First-principles data

formula & space group & case & functional & result & experimental value \\
\hline
Ge6Mn3Ta3Y & P6mm & - & GGA-PBEsol & D_calc 9.771 g/cm³; average nearest-neighbor distance 2.560 angstrom; lattice parameter along the a axis 5.388 angstrom; cell parameter along the c axis 8.329 angstrom; avg. NN distance at the Ta site (10 neighbors) 2.731 angstrom & - \\
As2IrCoO6 & P4mm & - & rev-vdW-DF2 & D_calc 7.148 g/cm³; average nearest-neighbor distance 1.980 angstrom; lattice parameter along the a axis 3.864 angstrom; cell parameter along the c axis 7.733 angstrom; avg. NN distance at the As site (4 neighbors) 2.199 angstrom & - \\
Pd2Pt & Immm & - & GGA-PBE & D_calc 14.69 g/cm³; average nearest-neighbor distance 2.784 angstrom; lattice parameter along the a axis 2.786 angstrom; b-axis length 3.950 angstrom; cell parameter along the c axis 8.379 angstrom; avg. NN distance at the Pd site (12 neighbors) 2.791 angstrom & - \\
Co4TaV & F-43m & -1.2% [001] uniaxial strain & GGA-PBEsol & D_calc 11.20 g/cm³; average nearest-neighbor distance 2.421 angstrom; shortest center-to-vertex distance in the V coordination polyhedron 2.679 angstrom; maximum distance from V to its first-shell neighbors 2.824 angstrom; average transverse strain 0.393 % & - \\
tungsten triselenide & P6/mmm & - & r²SCAN & D_calc 5.429 g/cm³; average nearest-neighbor distance 2.463 angstrom; lattice parameter along the a axis 9.543 angstrom; cell parameter along the c axis 4.895 angstrom; shortest W–X distance (X any atom) 2.447 angstrom & - \\
CuBr & P63/mmc & - & GGA-PBEsol & D_calc 5.691 g/cm³; average nearest-neighbor distance 2.355 angstrom; lattice parameter along the a axis 4.079 angstrom; cell parameter along the c axis 5.809 angstrom; shortest Cu–X distance (X any atom) 2.355 angstrom & CuBr (F-43m): density 5.05 g/cm³ \\
Ru6CoNiSi4 & Pm & - & GGA-PBE & D_calc 9.084 g/cm³; average nearest-neighbor distance 2.407 angstrom; lattice parameter along the a axis 5.237 angstrom; b-axis length 3.961 angstrom; cell parameter along the c axis 7.372 angstrom; β (conventional cell) 91.08 ° & - \\
AlPt2 & P63/mmc & - & r²SCAN & D_calc 15.66 g/cm³; average nearest-neighbor distance 2.576 angstrom; lattice parameter along the a axis 4.294 angstrom; cell parameter along the c axis 5.538 angstrom; avg. NN distance at the Pt site (14 neighbors) 2.885 angstrom & - \\
CaGe2Y2 & P4/mbm & - & GGA-PBE & D_calc 4.839 g/cm³; average nearest-neighbor distance 2.870 angstrom; lattice parameter along the a axis 7.610 angstrom; cell parameter along the c axis 4.303 angstrom; avg. NN distance at the Ca site (4 neighbors) 3.034 angstrom & - \\
MnPbO4 & Cmmm & - & GGA-PBE & D_calc 7.485 g/cm³; average nearest-neighbor distance 1.962 angstrom; lattice parameter along the a axis 6.697 angstrom; b-axis length 6.819 angstrom; cell parameter along the c axis 3.169 angstrom; avg. NN distance at the Pb site (6 neighbors) 2.180 angstrom & - \\
BiFe2LaO6 & R32 & - & GGA-PBEsol & D_calc 8.239 g/cm³; average nearest-neighbor distance 2.031 angstrom; lattice parameter along the a axis 5.461 angstrom; cell parameter along the c axis 13.01 angstrom; avg. NN distance at the Fe site (6 neighbors) 1.942 angstrom & - \\
YNbSe2Te2 & P-6m2 & - & PBE+D3(BJ) & D_calc 6.306 g/cm³; average nearest-neighbor distance 2.811 angstrom; lattice parameter along the a axis 3.855 angstrom; cell parameter along the c axis 12.17 angstrom; avg. NN distance at the Nb site (6 neighbors) 2.823 angstrom & - \\
S5TaV & Amm2 & - & GGA-PBE & D_calc 3.869 g/cm³; average nearest-neighbor distance 2.337 angstrom; lattice parameter along the a axis 4.671 angstrom; b-axis length 4.738 angstrom; cell parameter along the c axis 15.21 angstrom; avg. NN distance at the V site (6 neighbors) 2.367 angstrom & - \\
HgSeTeZn & R3m & - & GGA-PBE & D_calc 6.524 g/cm³; average nearest-neighbor distance 2.646 angstrom; lattice parameter along the a axis 4.377 angstrom; avg. NN distance at the Hg site (4 neighbors) 2.776 angstrom & - \\
CdPb5Se6 & C2/m & - & GGA-PBEsol & D_calc 8.190 g/cm³; average nearest-neighbor distance 2.930 angstrom; lattice parameter along the a axis 7.388 angstrom; b-axis length 12.76 angstrom; cell parameter along the c axis 7.404 angstrom; β (conventional cell) 109.6 ° & - \\
CoNiTe2 & P-3m1 & - & GGA-PBEsol & D_calc 8.984 g/cm³; average nearest-neighbor distance 2.584 angstrom; lattice parameter along the a axis 3.916 angstrom; cell parameter along the c axis 5.188 angstrom; avg. NN distance at the Co site (8 neighbors) 2.584 angstrom & - \\